DFT results

compound  symmetry  system  functional  remark  result
α-cristobalite SiO2(101) with 4.9 single silanols per nm²  -  C atom (in C8H11O2Si; bonded to 2 C and Si) of the adsorbed product of the step O-H* + SiPh(OMe)3 → O-SiPh(OMe)2* + MeOH, coverage 0.61 per nm²  HSE06 ΔSCF on r2SCAN+rVV10 geometries  not checked against measurements; the product may have lower forms  core-level C 1s binding-energy shift (relative to C bonded to 2 C and Si in gaseous SiPh(OMe)3) 0.30 eV
adsorbate-free Cu(111)  -  C atom (bonded to 2 H, C and I) of intact adsorbed EtI, 1.14 nm⁻² coverage  r2SCAN ΔSCF on r2SCAN+rVV10 geometries  not checked against measurements  core-level C 1s binding-energy shift (relative to C bonded to 2 H, C and I in gaseous EtI, after adding the adsorbate-free surface's work function) -2.45 eV; initial-state part of the C 1s shift (relative to C bonded to 2 H, C and I in gaseous EtI, after adding the adsorbate-free surface's work function) 1.11 eV; final-state (screening) part of the C 1s shift (relative to C bonded to 2 H, C and I in gaseous EtI, after adding the adsorbate-free surface's work function) -3.56 eV
monoclinic ZrO2  P2_1/c  defect pair of an O vacancy defect and a C-on-O substitution, charge -2, on the O site with 4 Zr at 2.15 to 2.27 Å, atom: C with 4 Zr at 2.11 to 2.18 Å and 2 O at 2.64 to 2.73 Å, part of the defect  r2SCAN ΔSCF  such values missed their lab check; less sure, as charge may have moved towards the hole  C 1s core-level shift with respect to the carbon interstitial in the +4 charge state -11.93 eV; C 1s XPS shift due to final-state effects (referenced to interstitial carbon in the +4 charge state) -1.69 eV
(2×1)-reconstructed Si(100) surface with one Si–OH and one Si–H per dimer, all Si–OH on the same side of the row  -  C atom (in C12H33HfN4; bonded to 3 H and C; C-C 1.51 Å) of reacted Hf(NEtMe)4 (turned into C12H33HfN4 (with H from the slab, on O)), 0.42 nm⁻² coverage  r2SCAN ΔSCF on r2SCAN+rVV10 geometries  not checked against measurements; other products may be lower  shift in C 1s binding energy from that of C bonded to 3 H and another C in tetrakis(ethylmethylamino)hafnium vapour -0.36 eV; initial-state part of the C 1s shift (relative to C bonded to 3 H and C in gaseous Hf(NEtMe)4) 0.78 eV; final-state (screening) part of the C 1s shift (relative to C bonded to 3 H and C in gaseous Hf(NEtMe)4) -1.14 eV